Computed values

[HSE06 on r2SCAN geometries] amorphous InGaZnO4 with a low mass density of 4.75 g cm⁻³, Ga atom (bonded to 4 O at 1.78 to 1.91 Å), undefected host, quenched structure no. 7 (remark: such values missed their lab check; a learned potential made the glass; the sign means little, as η is near 1): nuclear quadrupole coupling constant C_Q of ⁷¹Ga = 21.0 MHz
[DFT (r2SCAN)] amorphous In-Ga-Zn oxide (In:Ga:Zn = 3:1:2), Ga atom (bonded to 4 O; 2.72 Å from the defect) at interstitial H (charge +1; as a hydroxyl; nearest metals Ga at 2.7 Å, In at 2.8 Å, In at 2.8 Å, In at 2.8 Å and Zn at 2.9 Å) (remark: such values missed their lab check; a learned potential made the glass; includes a lasting rearrangement of the glass): nuclear quadrupole coupling constant C_Q of ⁷¹Ga = -13.9 MHz, electric field gradient asymmetry parameter = 0.52
[HSE06 on r2SCAN geometries] Ga2O3 with an amorphous structure, Ga atom (bonded to 4 O; 3.81 Å from the defect) at an O vacancy (charge +2; the missing O was bonded to 3 Ga; nearest metals Ga at 1.9 Å, Ga at 2.0 Å, Ga at 2.1 Å, Ga at 2.7 Å and Ga at 2.9 Å) (remark: such values missed their lab check; a learned potential made the glass): nuclear quadrupole coupling constant C_Q of ⁷¹Ga = 18.7 MHz
[HSE06 on r2SCAN geometries] amorphous Ga-Zn oxide (Ga:Zn = 5:1), Ga atom (bonded to 4 O; to 5 O without the defect; 3.65 Å from the defect) at an O vacancy holding one H (charge +1; as H on metal; the missing O was bonded to 3 Ga; nearest metals Ga at 1.8 Å, Ga at 2.0 Å, Ga at 2.0 Å, Zn at 3.2 Å and Ga at 3.4 Å) (remark: such values missed their lab check; a learned potential made the glass; includes a lasting rearrangement of the glass; the sign means little, as η is near 1): nuclear quadrupole coupling constant C_Q of ⁷¹Ga = -14.3 MHz
[HSE06 on r2SCAN geometries] amorphous Ga-Zn-O with Ga:Zn = 2:1, Ga atom (bonded to 4 O at 1.80 to 1.93 Å) (the higher in coupling of 2 such), undefected host, quenched structure no. 2 (remark: such values missed their lab check; a learned potential made the glass): nuclear quadrupole coupling constant C_Q of ⁷¹Ga = 13.5 MHz
[LAK on r2SCAN geometries] amorphous Ga-Zn oxide (Ga:Zn = 1:1), Ga atom (bonded to 4 O; 3.74 Å from the defect) at interstitial H (charge -1; as a hydroxyl; nearest metals Zn at 2.3 Å, Ga at 2.3 Å, Ga at 2.5 Å, Ga at 3.2 Å and Zn at 3.3 Å) (remark: such values missed their lab check; a learned potential made the glass; it may ionize in a larger cell; metals trap two of the electrons, and in HSE06 such forms are almost never as stable as charge +1; includes a lasting rearrangement of the glass): nuclear quadrupole coupling constant C_Q of ⁷¹Ga = 20.9 MHz
[DFT (r2SCAN)] a-InGaZnO (In:Ga:Zn = 2:1:1), Ga atom (bonded to 4 O at 1.80 to 1.89 Å), undefected host, quenched structure no. 3 (remark: such values missed their lab check; a learned potential made the glass): nuclear quadrupole coupling constant C_Q of ⁷¹Ga = 18.5 MHz, electric field gradient asymmetry parameter = 0.89
[DFT (r2SCAN)] a-InGaZnO (In:Ga:Zn = 1:3:2), Ga atom (bonded to 4 O; to 5 O without the defect; 3.84 Å from the defect) at an O vacancy (charge +2; the missing O was bonded to 2 In, 1 Ga and 1 Zn; nearest metals Ga at 2.1 Å, In at 2.3 Å, Zn at 2.5 Å, In at 2.7 Å and Ga at 3.6 Å) (remark: such values missed their lab check; a learned potential made the glass; includes a lasting rearrangement of the glass): nuclear quadrupole coupling constant C_Q of ⁷¹Ga = 19.5 MHz, electric field gradient asymmetry parameter = 0.61
[HSE06 on r2SCAN geometries] a-InGaZnO (In:Ga:Zn = 1:4:1), Ga atom (bonded to 4 O; 3.82 Å from the defect) at interstitial H (charge +1; as a hydroxyl; nearest metals Ga at 2.3 Å, Zn at 2.5 Å, Ga at 2.5 Å, Ga at 2.5 Å and Zn at 2.8 Å) (remark: such values missed their lab check; a learned potential made the glass): nuclear quadrupole coupling constant C_Q of ⁷¹Ga = 14.0 MHz
[DFT (r2SCAN)] a-InGaZnO (In:Ga:Zn = 2:2:1), Ga atom (bonded to 4 O; 3.36 Å from the defect) at interstitial H (charge -1; as H on metal; nearest metals Zn at 1.7 Å, Ga at 1.7 Å, Ga at 3.1 Å, Ga at 3.4 Å and Zn at 3.5 Å) (remark: such values missed their lab check; a learned potential made the glass; usually not the lowest form at this charge): nuclear quadrupole coupling constant C_Q of ⁷¹Ga = 12.5 MHz, electric field gradient asymmetry parameter = 0.50
[DFT (r2SCAN)] amorphous In-Ga-O with In:Ga = 1:1, Ga atom (bonded to 4 O; 3.36 Å from the defect) at an O vacancy (charge +2; the missing O was bonded to 2 In and 1 Ga; nearest metals In at 2.2 Å, In at 2.4 Å, Ga at 2.8 Å, Ga at 3.1 Å and Ga at 3.4 Å) (remark: such values missed their lab check; a learned potential made the glass; includes a lasting rearrangement of the glass): nuclear quadrupole coupling constant C_Q of ⁷¹Ga = 20.0 MHz, electric field gradient asymmetry parameter = 0.42
[HSE06 on r2SCAN geometries] amorphous Ga-Zn-O with Ga:Zn = 1:2, Ga atom (bonded to 4 O; 3.90 Å from the defect) at interstitial H (charge -1; as H on metal; nearest metals Zn at 1.6 Å, Zn at 1.8 Å, Zn at 2.8 Å, Zn at 3.2 Å and Ga at 3.3 Å) (remark: such values missed their lab check; a learned potential made the glass; usually not the lowest form at this charge; includes a lasting rearrangement of the glass; the sign means little, as η is near 1): nuclear quadrupole coupling constant C_Q of ⁷¹Ga = -15.9 MHz
[HSE06 on r2SCAN geometries] a-InGaZnO (In:Ga:Zn = 4:2:3), Ga atom (with a share of the trapped electrons; neighbours O at 1.87, 1.94, 1.97 and 2.32 Å; nearest metal In at 2.78 Å; 1.45 Å from the defect) at an O vacancy (charge 0; the missing O was bonded to 2 In and 1 Ga; nearest metals Ga at 1.4 Å, In at 1.8 Å, In at 2.3 Å, Zn at 2.7 Å and Zn at 3.4 Å) (remark: such values missed their lab check; a learned potential made the glass; the sign means little, as η is near 1): nuclear quadrupole coupling constant C_Q of ⁷¹Ga = -12.8 MHz, electric field gradient asymmetry parameter = 0.82
[LAK on r2SCAN geometries] a-InGaZnO (In:Ga:Zn = 1:3:6), Ga atom (bonded to 4 O; 3.47 Å from the defect) at interstitial H (charge -1; as H on metal; nearest metals Zn at 1.7 Å, In at 1.8 Å, In at 2.7 Å, Zn at 3.3 Å and In at 3.4 Å) (remark: such values missed their lab check; a learned potential made the glass; usually not the lowest form at this charge): nuclear quadrupole coupling constant C_Q of ⁷¹Ga = -14.4 MHz
[LAK on r2SCAN geometries] a-InGaZnO (In:Ga:Zn = 4:1:1), Ga atom (bonded to 4 O; to 5 O without the defect; 3.73 Å from the defect) at an O vacancy (charge 0; the missing O was bonded to 3 In and 1 Zn; nearest metals In at 1.9 Å, In at 2.0 Å, In at 2.4 Å, Zn at 2.7 Å and Ga at 3.6 Å) (remark: such values missed their lab check; a learned potential made the glass; it may ionize in a larger cell): nuclear quadrupole coupling constant C_Q of ⁷¹Ga = -21.5 MHz
[HSE06 on r2SCAN geometries] a-InGaZnO (In:Ga:Zn = 1:1:4), Ga atom (bonded to 4 O; 3.06 Å from the defect) at an O vacancy holding one H (charge -1; as H on metal; the missing O was bonded to 1 In and 2 Zn; nearest metals Zn at 1.9 Å, Zn at 1.9 Å, In at 2.5 Å, Zn at 3.0 Å and Ga at 3.1 Å) (remark: such values missed their lab check; a learned potential made the glass; metals trap two of the electrons, and in HSE06 such forms are almost never as stable as charge +1; includes a lasting rearrangement of the glass): nuclear quadrupole coupling constant C_Q of ⁷¹Ga = 22.7 MHz
[DFT (r2SCAN)] amorphous In-Ga oxide (In:Ga = 1:2), Ga atom (neighbours O at 1.81, 1.84, 1.93 and 2.15 Å; H at 1.72 Å; nearest metal Ga at 2.80 Å; 1.72 Å from the defect) at an O vacancy holding two H (charge +2; as one H on metal and a hydroxyl; the missing O was bonded to 4 Ga; nearest metals Ga at 1.8 Å, Ga at 2.0 Å, Ga at 2.2 Å, Ga at 2.2 Å and Ga at 3.3 Å) (remark: such values missed their lab check; a learned potential made the glass): nuclear quadrupole coupling constant C_Q of ⁷¹Ga = -26.0 MHz, electric field gradient asymmetry parameter = 0.54
[r2SCAN with semicore states] amorphous In-Ga oxide (In:Ga = 1:5), Ga atom (bonded to 4 O at 1.85 to 1.96 Å), defect-free, quenched sample 2 (remark: such values missed their lab check; a learned potential made the glass): nuclear quadrupole coupling constant C_Q of ⁷¹Ga = 30.1 MHz
[r2SCAN with semicore states] amorphous In-Ga-O with In:Ga = 2:1, Ga atom (bonded to 5 O at 1.83 to 2.05 Å), undefected host, quenched structure no. 1 (remark: such values missed their lab check; a learned potential made the glass; the sign means little, as η is near 1): nuclear quadrupole coupling constant C_Q of ⁷¹Ga = 14.4 MHz
[HSE06 on r2SCAN geometries] a-InGaZnO (In:Ga:Zn = 10:1:1), Ga atom (bonded to 4 O; 3.12 Å from the defect) at an O vacancy holding two H (charge 0; as two H on metals; the missing O was bonded to 3 In; nearest metals In at 1.7 Å, In at 2.3 Å, In at 2.3 Å, In at 3.1 Å and In at 3.6 Å) (remark: such values missed their lab check; a learned potential made the glass; the sign means little, as η is near 1): nuclear quadrupole coupling constant C_Q of ⁷¹Ga = -14.9 MHz
[DFT (r2SCAN)] amorphous In-Ga-Zn oxide (In:Ga:Zn = 1:2:1), Ga atom (bonded to 5 O; 3.61 Å from the defect) at an O vacancy holding one H (charge +1; as H on metal; the missing O was bonded to 1 Ga and 3 Zn; nearest metals Zn at 1.7 Å, Zn at 1.9 Å, Zn at 2.1 Å, Ga at 2.7 Å and In at 3.5 Å) (remark: such values missed their lab check; a learned potential made the glass): nuclear quadrupole coupling constant C_Q of ⁷¹Ga = 10.0 MHz, electric field gradient asymmetry parameter = 0.82